DFT results

HSE06 on r²SCAN+rVV10 geometries run on m-phase Hf0.5Zr0.5O2 (P21/c) containing lutetium at 3.12% and tantalum at 3.12% of all cations, fully relaxed, single Hf15Zr15LuTaO64 SQS (remark: not checked against measurements) finished: highest filled level relative to the polar Pca21 phase's (aligned at the anions) = 0.02 eV, lowest empty level relative to the polar Pca21 phase's (aligned at the anions) = -0.11 eV
HSE06 on r²SCAN+rVV10 geometries run on monoclinic (P21/c) Hf0.5Zr0.5O2 with Lu on 12.5% of the cation sites and Ta on 12.5% of the cation sites, stress-free, one quasi-random Hf12Zr12Lu4Ta4O64 cell (remark: not checked against measurements) finished: highest filled level relative to the polar Pca21 phase's (aligned at the anions) = 0.01 eV, lowest empty level relative to the polar Pca21 phase's (aligned at the anions) = -0.20 eV
HSE06 on r²SCAN+rVV10 geometries run on tetragonal (P42/nmc) Hf0.5Zr0.5O2 with La on 3.12% of the cation sites, Ga on 3.12% of the cation sites and compensating vacancies on 1.56% of the O sites, stress-free, one quasi-random Hf15Zr15LaGaO63 cell (remark: not checked against measurements) finished: highest filled level relative to the polar Pca21 phase's (aligned at the anions) = -0.03 eV, lowest empty level relative to the polar Pca21 phase's (aligned at the anions) = 0.59 eV
HSE06 on r²SCAN+rVV10 geometries run on monoclinic P21/c Hf0.5Zr0.5O2 with 18.8% cation-site Bi doping and 4.69% of O sites vacant for charge compensation, fully relaxed, single Hf13Zr13Bi6O61 SQS (remark: not checked against measurements) finished: highest filled level relative to the polar Pca21 phase's (aligned at the anions) = 0.10 eV, lowest empty level relative to the polar Pca21 phase's (aligned at the anions) = -0.33 eV
HSE06 on r²SCAN+rVV10 geometries run on lanthanum–cerium co-doped tetragonal HfO2 (P42/nmc), on 12.5% and 6.25% of cation sites respectively, with 3.12% of O sites vacant as compensation, fully relaxed, single Hf26La4Ce2O62 SQS (remark: not checked against measurements; the polar phase is strongly distorted; the tetragonal cell is distorted, and is tetragonal only on average) finished: highest filled level relative to the polar Pca21 phase's (aligned at the anions) = -0.06 eV, lowest empty level relative to the polar Pca21 phase's (aligned at the anions) = -0.21 eV
HSE06 on r²SCAN+rVV10 geometries run on P42/nmc-phase HfO2 whose cation sites are 6.25% Lu and whose O sites are 1.56% vacant, the vacancies compensating the dopant, fully relaxed, single Hf30Lu2O63 SQS (remark: not checked against measurements) finished: highest filled level relative to the polar Pca21 phase's (aligned at the anions) = -0.07 eV, lowest empty level relative to the polar Pca21 phase's (aligned at the anions) = 0.97 eV
HSE06 on r²SCAN+rVV10 geometries run on antipolar orthorhombic HfO2 (Pbca) with 12.5% of the cations replaced by Ta and 6.25% of the anions by N, fully relaxed, single Hf28Ta4O60N4 SQS (remark: not checked against measurements) finished: highest filled level relative to the polar Pca21 phase's (aligned at the anions) = 0.09 eV, lowest empty level relative to the polar Pca21 phase's (aligned at the anions) = -0.11 eV
HSE06 on r²SCAN+rVV10 geometries run on antipolar Pbca-ZrO2 with 6.25% of the host cations replaced by indium and 6.25% by tantalum, fully relaxed, single Zr28In2Ta2O64 SQS (remark: not checked against measurements) finished: highest filled level relative to the polar Pca21 phase's (aligned at the anions) = -0.12 eV, lowest empty level relative to the polar Pca21 phase's (aligned at the anions) = -0.15 eV